Calculated properties

monoclinic ZnLiBr$_3$ in P2$_1$/m, no. 11 by r2SCAN+rVV10 → m$_h$* at 2° from [10$\bar{1}$] 0.94 mₑ, m$_h$* at 11° from [101] 4.9 mₑ, b-axis hole effective mass 5.4 mₑ
monoclinic Na$_6$ICl$_5$ in C2/m, no. 12 by r2SCAN+rVV10 → m$_h$* along [101] 1.0 mₑ, m$_h$* along [10$\bar{1}$] 6.3 mₑ
SrCa4P8 in C2/m by r²SCAN → hole effective mass at 3 degrees from the crystallographic a direction 0.53 mₑ, b-axis hole effective mass 0.62 mₑ, hole mass 3° off the ab-plane normal 2.6 mₑ
orthorhombic Cr$_2$O$_5$ in Pmmn, no. 59 by r2SCAN+U+rVV10 → b-axis hole effective mass 5.4 mₑ, hole effective mass along a 10 mₑ
orthorhombic CuSmBaS$_3$ in Cmcm, no. 63 by r²SCAN → hole effective mass along a 0.62 mₑ, hole effective mass along [001] 1.5 mₑ, b-axis hole effective mass 2.0 mₑ
monoclinic NdLaCs$_2$Se$_4$ in P2/m, no. 10 by r2SCAN+rVV10 → hole effective mass along a 0.71 mₑ, b-axis hole effective mass 0.71 mₑ, out-of-plane hole effective mass (⊥ ab) 3.5 mₑ
monoclinic RuK$_2$F$_5$ in C2/m, no. 12 by r²SCAN → b-axis hole effective mass 12 mₑ, hole effective mass along a 47 mₑ
orthorhombic Bi$_2$PdRb$_2$ in Cmcm, no. 63 by r2SCAN+rVV10 → hole effective mass along [001] 0.79 mₑ, hole effective mass along a 1.5 mₑ, b-axis hole effective mass 2.2 mₑ
monoclinic Ca$_3$Tl$_2$Br$_8$ in C2/m, no. 12 by r2SCAN+rVV10 → m$_h$* at 14° from [10$\bar{1}$] 1.4 mₑ, m$_h$* at 28° from [101] 2.4 mₑ, b-axis hole effective mass 3.9 mₑ
monoclinic SnTl$_2$Cl$_4$F$_2$ in C2/m, no. 12 by r2SCAN+rVV10 → hole effective mass at 14 degrees from the crystallographic c direction 0.63 mₑ, m$_h$ at 14° to the (100) plane normal 0.79 mₑ, b-axis hole effective mass 1.4 mₑ
trigonal Cu$_2$BaS$_2$ in P$\bar{3}$m1, no. 164 by r²SCAN → valence-band hole effective mass within the ab plane 0.65 mₑ, hole effective mass along [001] 1.4 mₑ
Fr4AuCl3 in Cmmm by r2SCAN+rVV10 → hole effective mass along [001] 1.6 mₑ, b-axis hole effective mass 3.9 mₑ, hole effective mass along a 6.9 mₑ
LiLu(CN2)2 in Pbcn by r²SCAN → hole effective mass along a 1.1 mₑ, b-axis hole effective mass 1.5 mₑ, hole effective mass along [001] 1.6 mₑ
CsNaRe2O8 in P-3m1 by r²SCAN → valence-band hole effective mass within the ab plane 5.4 mₑ, hole effective mass along [001] 37 mₑ
orthorhombic PbCsF$_5$ in Imma, no. 74 by r²SCAN → b-axis hole effective mass 5.2 mₑ, hole effective mass along [001] 5.5 mₑ
C7H10N2 in P21/c by r2SCAN+rVV10 → b-axis hole effective mass 7.6 mₑ, hole effective mass along [001] 12 mₑ
RbSi3As3 in Pbam by r2SCAN+rVV10 → hole effective mass along [001] 1.8 mₑ, hole effective mass along a 4.1 mₑ, b-axis hole effective mass 6.6 mₑ
monoclinic La$_3$AsO$_3$ in C2/m, no. 12 by r²SCAN → b-axis hole effective mass 0.18 mₑ, hole effective mass along [001] 8.1 mₑ, effective mass of holes normal to the (100) plane 14 mₑ
monoclinic ScAgRbBr$_5$ in C2/c, no. 15 by r2SCAN+rVV10 → hole effective mass at 9 degrees from the crystallographic a direction 1.2 mₑ, hole mass 9° off the ab-plane normal 2.0 mₑ, b-axis hole effective mass 2.9 mₑ
La2MgN2Cl2 in I4/mmm by r²SCAN → valence-band hole effective mass within the ab plane 0.67 mₑ
NiV3(PO4)6 in P1 by r2SCAN+U → effective mass of holes at 16° to the ac-plane normal 3.3 mₑ, hole effective mass at 7 degrees from the crystallographic c direction 5.6 mₑ, hole effective mass at 17 degrees from the crystallographic a direction 12 mₑ
rhombohedral Tl$_2$LiCsCl$_8$ in R32, no. 155 by r2SCAN+rVV10 → valence-band hole effective mass within the ab plane 2.2 mₑ, hole effective mass along [001] 6.1 mₑ
triclinic C$_{28}$H$_{24}$O$_4$ in P$\bar{1}$, no. 2 by r2SCAN+rVV10 → m$_h$ at 18° to the (100) plane normal 8.9 mₑ, hole effective mass m$_h$* at 16° from [010] 12 mₑ
monoclinic PaTl$_3$Ge$_2$Te$_6$ in C2/m, no. 12 by r2SCAN+rVV10 → hole mass 7° off the ab-plane normal 0.50 mₑ, b-axis hole effective mass 0.78 mₑ, hole effective mass at 7 degrees from the crystallographic a direction 0.81 mₑ